gas-phase reaction SiMe3(OMe) + H2O → SiMe2(OH)(OMe) + CH4 by transition-state theory on r2SCAN-D4//PBE0-D3(BJ) (remark: not checked against measurements; the barrier from the reactants' complex may be much higher) => log10(k′/s⁻¹), with k′ the pseudo-first-order rate constant at 100 Pa co-reactant and 200 °C -16.5, log10(k′/s⁻¹), with k′ the pseudo-first-order rate constant at 100 Pa co-reactant and 300 °C -13.3, log10(k′/s⁻¹), with k′ the pseudo-first-order rate constant at 100 Pa co-reactant and 400 °C -11.0
gas-phase reaction CoCp2 + H2 → CoCpH + CpH by transition-state theory on ωB97M-V//PBE0-D3(BJ) (remark: not checked against measurements; a ground state's spin is unsure; the products need a change of spin; oxidative addition wasn't searched) => log10(k′/s⁻¹), with k′ the pseudo-first-order rate constant at 100 Pa co-reactant and 200 °C -12.5, log10(k′/s⁻¹), with k′ the pseudo-first-order rate constant at 100 Pa co-reactant and 300 °C -9.6, log10(k′/s⁻¹), with k′ the pseudo-first-order rate constant at 100 Pa co-reactant and 400 °C -7.5
gas-phase reaction MoI3 + NH3 → MoI2(NH2) + HI by transition-state theory on ωB97M(2)//PBE0-D3(BJ) (remark: not checked against measurements; the barrier from the reactants' complex may be much higher) => log10(k′/s⁻¹), with k′ the pseudo-first-order rate constant at 100 Pa co-reactant and 200 °C -5.2, log10(k′/s⁻¹), with k′ the pseudo-first-order rate constant at 100 Pa co-reactant and 300 °C -3.7, log10(k′/s⁻¹), with k′ the pseudo-first-order rate constant at 100 Pa co-reactant and 400 °C -2.6
gas-phase reaction NiI2 + SiH4 → NiHI + SiH3I by transition-state theory on ωB97M-V//PBE0-D3(BJ) (remark: not checked against measurements; the saddle lies below the separated products; oxidative addition wasn't searched) => log10(k′/s⁻¹), with k′ the pseudo-first-order rate constant at 100 Pa co-reactant and 200 °C -3.5, log10(k′/s⁻¹), with k′ the pseudo-first-order rate constant at 100 Pa co-reactant and 300 °C -2.1, log10(k′/s⁻¹), with k′ the pseudo-first-order rate constant at 100 Pa co-reactant and 400 °C -1.1
the gas-phase reaction Se(OiPr)2 + NH3 → Se(NH2)(OiPr) + iPrOH by transition-state theory on ωB97M-V (remark: not checked against measurements; the barrier from the reactants' complex may be much higher) => log10(k′/s⁻¹), with k′ the pseudo-first-order rate constant at 100 Pa co-reactant and 200 °C -13.6, log10(k′/s⁻¹), with k′ the pseudo-first-order rate constant at 100 Pa co-reactant and 300 °C -10.8, log10(k′/s⁻¹), with k′ the pseudo-first-order rate constant at 100 Pa co-reactant and 400 °C -8.8
gas-phase reaction Ga(dmap)3 + H2O → Ga(OH)(dmap)2 + Hdmap, dmap: 1-dimethylamino-2-propoxo by transition-state theory on ωB97M-V//PBE0-D3(BJ) (remark: not checked against measurements; the barrier from the reactants' complex may be much higher) => log10(k′/s⁻¹), with k′ the pseudo-first-order rate constant at 100 Pa co-reactant and 200 °C -0.5, log10(k′/s⁻¹), with k′ the pseudo-first-order rate constant at 100 Pa co-reactant and 300 °C -0.2, log10(k′/s⁻¹), with k′ the pseudo-first-order rate constant at 100 Pa co-reactant and 400 °C 0.1
gas-phase reaction MoBr5 + NH3 → MoBr4(NH2) + HBr by transition-state theory on ωB97M(2)//PBE0-D3(BJ) (remark: not checked against measurements; the barrier from the reactants' complex may be much higher) => log10(k′/s⁻¹), with k′ the pseudo-first-order rate constant at 100 Pa co-reactant and 200 °C -3.2, log10(k′/s⁻¹), with k′ the pseudo-first-order rate constant at 100 Pa co-reactant and 300 °C -2.3, log10(k′/s⁻¹), with k′ the pseudo-first-order rate constant at 100 Pa co-reactant and 400 °C -1.7
gas-phase reaction SiHCl3 + H2O → SiCl3(OH) + H2 by transition-state theory on ωB97M-V//PBE0-D3(BJ) (remark: not checked against measurements; the barrier from the reactants' complex may be much higher) => log10(k′/s⁻¹), with k′ the pseudo-first-order rate constant at 100 Pa co-reactant and 200 °C -12.9, log10(k′/s⁻¹), with k′ the pseudo-first-order rate constant at 100 Pa co-reactant and 300 °C -10.2, log10(k′/s⁻¹), with k′ the pseudo-first-order rate constant at 100 Pa co-reactant and 400 °C -8.2
gas-phase reaction Ta(NEt2)5 + HF → TaF(NEt2)4 + HNEt2 by transition-state theory on PBE0-D3(BJ) (remark: not checked against measurements; the barrier from the reactants' complex may be much higher) => log10(k′/s⁻¹), with k′ the pseudo-first-order rate constant at 100 Pa co-reactant and 200 °C 2.0, log10(k′/s⁻¹), with k′ the pseudo-first-order rate constant at 100 Pa co-reactant and 300 °C 2.1, log10(k′/s⁻¹), with k′ the pseudo-first-order rate constant at 100 Pa co-reactant and 400 °C 2.1
gas-phase reaction PdCp2 + H2O → PdCp(OH) + CpH by transition-state theory on r2SCAN-D4//PBE0-D3(BJ) (remark: not checked against measurements; the saddle lies below the separated products; a ground state's spin is unsure; the barrier from the reactants' complex may be much higher) => log10(k′/s⁻¹), with k′ the pseudo-first-order rate constant at 100 Pa co-reactant and 200 °C -7.2, log10(k′/s⁻¹), with k′ the pseudo-first-order rate constant at 100 Pa co-reactant and 300 °C -5.4, log10(k′/s⁻¹), with k′ the pseudo-first-order rate constant at 100 Pa co-reactant and 400 °C -4.2
gas-phase reaction SbMe3 + NH3 → SbMe2(NH2) + CH4 by transition-state theory on r2SCAN-D4//PBE0-D3(BJ) (remark: not checked against measurements; the barrier from the reactants' complex may be much higher) => log10(k′/s⁻¹), with k′ the pseudo-first-order rate constant at 100 Pa co-reactant and 200 °C -16.5, log10(k′/s⁻¹), with k′ the pseudo-first-order rate constant at 100 Pa co-reactant and 300 °C -13.1, log10(k′/s⁻¹), with k′ the pseudo-first-order rate constant at 100 Pa co-reactant and 400 °C -10.6
gas-phase reaction AlH3(NMe3) + H2O → AlH2(OH)(NMe3) + H2 by transition-state theory on ωB97M(2)//PBE0-D3(BJ) (remark: not checked against measurements; the barrier from the reactants' complex may be much higher) => log10(k′/s⁻¹), with k′ the pseudo-first-order rate constant at 100 Pa co-reactant and 200 °C -1.2, log10(k′/s⁻¹), with k′ the pseudo-first-order rate constant at 100 Pa co-reactant and 300 °C -0.5, log10(k′/s⁻¹), with k′ the pseudo-first-order rate constant at 100 Pa co-reactant and 400 °C 0.0
gas-phase reaction Si(nPr)Cl3 + NH3 → SiCl3(NH2) + C3H8 by transition-state theory on ωB97M(2)//PBE0-D3(BJ) (remark: not checked against measurements; the barrier from the reactants' complex may be much higher) => log10(k′/s⁻¹), with k′ the pseudo-first-order rate constant at 100 Pa co-reactant and 200 °C -21.7, log10(k′/s⁻¹), with k′ the pseudo-first-order rate constant at 100 Pa co-reactant and 300 °C -17.5, log10(k′/s⁻¹), with k′ the pseudo-first-order rate constant at 100 Pa co-reactant and 400 °C -14.5
the gas-phase reaction V(OMe)4 + H2O → V(OH)(OMe)3 + MeOH by transition-state theory on CCSD(T)//PBE0-D3(BJ) (remark: not checked against measurements; the saddle lies below the separated products; the barrier from the reactants' complex may be much higher) => log10(k′/s⁻¹), with k′ the pseudo-first-order rate constant at 100 Pa co-reactant and 200 °C 0.0, log10(k′/s⁻¹), with k′ the pseudo-first-order rate constant at 100 Pa co-reactant and 300 °C 0.4, log10(k′/s⁻¹), with k′ the pseudo-first-order rate constant at 100 Pa co-reactant and 400 °C 0.8
gas-phase reaction Al(OtBu)3 + H2O → Al(OH)(OtBu)2 + tBuOH by transition-state theory on ωB97M(2)//PBE0-D3(BJ) (remark: not checked against measurements; the saddle lies below the separated products; the reactants first form a complex; the barrier from the reactants' complex may be much higher) => log10(k′/s⁻¹), with k′ the pseudo-first-order rate constant at 100 Pa co-reactant and 400 °C 6.7
the gas-phase reaction Rh(acac)(chd) + H2 → RhH(chd) + Hacac, acac: acetylacetonato, chd: 1,3-cyclohexadiene by transition-state theory on CCSD(T)//PBE0-D3(BJ) (remark: not checked against measurements; the saddle lies below the separated products; oxidative addition wasn't searched) => log10(k′/s⁻¹), with k′ the pseudo-first-order rate constant at 100 Pa co-reactant and 200 °C -9.0, log10(k′/s⁻¹), with k′ the pseudo-first-order rate constant at 100 Pa co-reactant and 300 °C -5.8, log10(k′/s⁻¹), with k′ the pseudo-first-order rate constant at 100 Pa co-reactant and 400 °C -4.3
gas-phase reaction WOCl4 + SiH4 → W(O)HCl3 + SiH3Cl by transition-state theory on ωB97M-V//PBE0-D3(BJ) (remark: not checked against measurements) => log10(k′/s⁻¹), with k′ the pseudo-first-order rate constant at 100 Pa co-reactant and 200 °C -6.0, log10(k′/s⁻¹), with k′ the pseudo-first-order rate constant at 100 Pa co-reactant and 300 °C -4.4, log10(k′/s⁻¹), with k′ the pseudo-first-order rate constant at 100 Pa co-reactant and 400 °C -3.3
gas-phase reaction Sn(iPr)(NMe2)3 + HF → SnF(NMe2)3 + C3H8 by transition-state theory on r2SCAN-D4//PBE0-D3(BJ) (remark: not checked against measurements; the barrier from the reactants' complex may be much higher) => log10(k′/s⁻¹), with k′ the pseudo-first-order rate constant at 100 Pa co-reactant and 200 °C -4.6, log10(k′/s⁻¹), with k′ the pseudo-first-order rate constant at 100 Pa co-reactant and 300 °C -3.3, log10(k′/s⁻¹), with k′ the pseudo-first-order rate constant at 100 Pa co-reactant and 400 °C -2.4
the gas-phase reaction Ru(EtCp)(dmpd) + H2 → Ru(EtCp)H + Hdmpd, dmpd: 2,4-dimethylpentadienyl by transition-state theory on ωB97M(2)//PBE0-D3(BJ) (remark: not checked against measurements; the saddle lies below the separated products; oxidative addition wasn't searched) => log10(k′/s⁻¹), with k′ the pseudo-first-order rate constant at 100 Pa co-reactant and 200 °C -21.4, log10(k′/s⁻¹), with k′ the pseudo-first-order rate constant at 100 Pa co-reactant and 300 °C -15.6, log10(k′/s⁻¹), with k′ the pseudo-first-order rate constant at 100 Pa co-reactant and 400 °C -11.5
gas-phase reaction MoOCl4 + H2O → MoOCl3(OH) + HCl by transition-state theory on ωB97M(2)//PBE0-D3(BJ) (remark: not checked against measurements; the barrier from the reactants' complex may be much higher) => log10(k′/s⁻¹), with k′ the pseudo-first-order rate constant at 100 Pa co-reactant and 200 °C -0.1, log10(k′/s⁻¹), with k′ the pseudo-first-order rate constant at 100 Pa co-reactant and 300 °C 0.4, log10(k′/s⁻¹), with k′ the pseudo-first-order rate constant at 100 Pa co-reactant and 400 °C 0.8
gas-phase reaction Y(OMe)3 + NH3 → Y(NH2)(OMe)2 + MeOH by transition-state theory on r2SCAN-D4//ωB97M-V (remark: not checked against measurements; the saddle lies below the separated products; the reactants first form a complex; the barrier from the reactants' complex may be much higher) => log10(k′/s⁻¹), with k′ the pseudo-first-order rate constant at 100 Pa co-reactant and 200 °C -2.1, log10(k′/s⁻¹), with k′ the pseudo-first-order rate constant at 100 Pa co-reactant and 300 °C -0.5, log10(k′/s⁻¹), with k′ the pseudo-first-order rate constant at 100 Pa co-reactant and 400 °C 0.7
gas-phase reaction TiCp(NMe2)3 + H2 → TiCpH(NMe2)2 + HNMe2 by transition-state theory on r2SCAN-D4//PBE0-D3(BJ) (remark: not checked against measurements) => log10(k′/s⁻¹), with k′ the pseudo-first-order rate constant at 100 Pa co-reactant and 200 °C -9.5, log10(k′/s⁻¹), with k′ the pseudo-first-order rate constant at 100 Pa co-reactant and 300 °C -7.3, log10(k′/s⁻¹), with k′ the pseudo-first-order rate constant at 100 Pa co-reactant and 400 °C -5.7
gas-phase reaction MoCl4(thf)2 + SiH4 → MoHCl3(thf)2 + SiH3Cl, thf: tetrahydrofuran by transition-state theory on PBE0-D3(BJ) (remark: not checked against measurements; oxidative addition wasn't searched) => log10(k′/s⁻¹), with k′ the pseudo-first-order rate constant at 100 Pa co-reactant and 200 °C -6.3, log10(k′/s⁻¹), with k′ the pseudo-first-order rate constant at 100 Pa co-reactant and 300 °C -4.8, log10(k′/s⁻¹), with k′ the pseudo-first-order rate constant at 100 Pa co-reactant and 400 °C -3.7
gas-phase reaction Mo(EtCp)2H2 + H2 → Mo(EtCp)H3 + EtCpH by transition-state theory on PBE0-D3(BJ) (remark: not checked against measurements; the saddle lies below the separated products; a ground state's spin is unsure; the products need a change of spin; oxidative addition wasn't searched) => log10(k′/s⁻¹), with k′ the pseudo-first-order rate constant at 100 Pa co-reactant and 200 °C -25.5, log10(k′/s⁻¹), with k′ the pseudo-first-order rate constant at 100 Pa co-reactant and 300 °C -20.3, log10(k′/s⁻¹), with k′ the pseudo-first-order rate constant at 100 Pa co-reactant and 400 °C -16.7
gas-phase reaction AsI3 + H2O → AsI2(OH) + HI by transition-state theory on PBE0-D3(BJ) (remark: not checked against measurements; the barrier from the reactants' complex may be much higher) => log10(k′/s⁻¹), with k′ the pseudo-first-order rate constant at 100 Pa co-reactant and 200 °C -4.9, log10(k′/s⁻¹), with k′ the pseudo-first-order rate constant at 100 Pa co-reactant and 300 °C -3.6, log10(k′/s⁻¹), with k′ the pseudo-first-order rate constant at 100 Pa co-reactant and 400 °C -2.6
the gas-phase reaction Hf(MeCp)2Me(OMe) + HF → Hf(MeCp)MeF(OMe) + MeCpH by transition-state theory on ωB97M(2)//PBE0-D3(BJ) (remark: not checked against measurements; the barrier from the reactants' complex may be much higher) => log10(k′/s⁻¹), with k′ the pseudo-first-order rate constant at 100 Pa co-reactant and 200 °C -3.9, log10(k′/s⁻¹), with k′ the pseudo-first-order rate constant at 100 Pa co-reactant and 300 °C -2.8, log10(k′/s⁻¹), with k′ the pseudo-first-order rate constant at 100 Pa co-reactant and 400 °C -2.0
gas-phase reaction MoO2Cl2 + NH3 → MoO2Cl(NH2) + HCl by transition-state theory on ωB97M-V//PBE0-D3(BJ) (remark: not checked against measurements; the barrier from the reactants' complex may be much higher) => log10(k′/s⁻¹), with k′ the pseudo-first-order rate constant at 100 Pa co-reactant and 200 °C -5.1, log10(k′/s⁻¹), with k′ the pseudo-first-order rate constant at 100 Pa co-reactant and 300 °C -3.7, log10(k′/s⁻¹), with k′ the pseudo-first-order rate constant at 100 Pa co-reactant and 400 °C -2.7
the gas-phase reaction B(OtBu)3 + NH3 → B(NH2)(OtBu)2 + tBuOH by transition-state theory on ωB97M-V//PBE0-D3(BJ) (remark: not checked against measurements; the barrier from the reactants' complex may be much higher) => log10(k′/s⁻¹), with k′ the pseudo-first-order rate constant at 100 Pa co-reactant and 200 °C -10.6, log10(k′/s⁻¹), with k′ the pseudo-first-order rate constant at 100 Pa co-reactant and 300 °C -8.4, log10(k′/s⁻¹), with k′ the pseudo-first-order rate constant at 100 Pa co-reactant and 400 °C -6.8
gas-phase reaction As(NEt2)3 + NH3 → As(NH2)(NEt2)2 + HNEt2 by transition-state theory on PBE0-D3(BJ) (remark: not checked against measurements; the barrier from the reactants' complex may be much higher) => log10(k′/s⁻¹), with k′ the pseudo-first-order rate constant at 100 Pa co-reactant and 200 °C -12.4, log10(k′/s⁻¹), with k′ the pseudo-first-order rate constant at 100 Pa co-reactant and 300 °C -9.9, log10(k′/s⁻¹), with k′ the pseudo-first-order rate constant at 100 Pa co-reactant and 400 °C -8.1
gas-phase reaction Pd(Me-amd)2 + H2O → Pd(OH)(Me-amd) + HMe-amd, Me-amd: N,N'-dimethylacetamidinato by transition-state theory on ωB97M(2)//PBE0-D3(BJ) (remark: not checked against measurements; the saddle lies below the separated products; the barrier from the reactants' complex may be much higher) => log10(k′/s⁻¹), with k′ the pseudo-first-order rate constant at 100 Pa co-reactant and 200 °C -6.2, log10(k′/s⁻¹), with k′ the pseudo-first-order rate constant at 100 Pa co-reactant and 300 °C -3.3, log10(k′/s⁻¹), with k′ the pseudo-first-order rate constant at 100 Pa co-reactant and 400 °C -1.3
gas-phase reaction TaCl5 + H2S → TaCl4(SH) + HCl by transition-state theory on CCSD(T)//PBE0-D3(BJ) (remark: not checked against measurements; the barrier from the reactants' complex may be much higher) => log10(k′/s⁻¹), with k′ the pseudo-first-order rate constant at 100 Pa co-reactant and 200 °C -0.8, log10(k′/s⁻¹), with k′ the pseudo-first-order rate constant at 100 Pa co-reactant and 300 °C -0.2, log10(k′/s⁻¹), with k′ the pseudo-first-order rate constant at 100 Pa co-reactant and 400 °C 0.3
gas-phase reaction LaCp3 + HF → LaCp2F + CpH by transition-state theory on r2SCAN-D4//PBE0-D3(BJ) (remark: not checked against measurements; the saddle lies below the separated products; the reactants first form a complex; the barrier from the reactants' complex may be much higher) => log10(k′/s⁻¹), with k′ the pseudo-first-order rate constant at 100 Pa co-reactant and 300 °C 6.8, log10(k′/s⁻¹), with k′ the pseudo-first-order rate constant at 100 Pa co-reactant and 400 °C 6.3